Computed values

Compound	Space group	Case	Functional	Remark	Result	measured
trigonal NbMoTe$_4$	P$\bar{3}$m1, No. 164	-	r2SCAN+rVV10	-	calculated density 7.289 g/cm3; average nearest-neighbour interatomic distance 2.763 Å; unit cell dimension a 3.617 Å; lattice parameter c 28.12 Å; ⟨d⟩ from the Te site to its 3 NNs 2.763 Å	-
tetragonal Nb$_8$Mo	I4/mmm, No. 139	-	PET-OMat-S (machine-learned potential)	-	frequency of the lowest Γ-point optical mode (negative values denote imaginary frequencies) 106.9 cm-1	-
rhombohedral MgTi$_3$Fe$_4$	R$\bar{3}$m, No. 166	-	SevenNet-0 (machine-learned potential)	without LO-TO splitting	highest optical phonon frequency at Γ 321 cm-1	-
orthorhombic Mn$_3$Zn$_{11}$	Immm, No. 71	(001) biaxial strain, ε$_∥$ = -3%, ε$_⊥$ = 0	GGA-PBEsol	-	computed band gap 0.00 eV	-
monoclinic NiPt	P2/m, No. 10	-	r²SCAN	-	magnetization M 0.57 Bohr magnetons per atom	NiPt (disordered, Fm-3m): saturation moment per atom 0.25 μB (disordered, vibrating sample magnetometer)
monoclinic C$_5$H$_8$Te$_3$	C2/c, No. 15	-	revM06	-	computed min. direct gap 3.118 eV	-
tetragonal CrRh$_4$NiZn$_2$	P4/mmm, No. 123	-	GGA-PBEsol	-	V/N 12.7 Å³/atom	-
orthorhombic C$_3$H$_7$NO$_2$Te	P2$_1$2$_1$2$_1$, No. 19	-	LDA	doubtful	hole effective mass (harmonic mean over directions) 6.224 m_e	-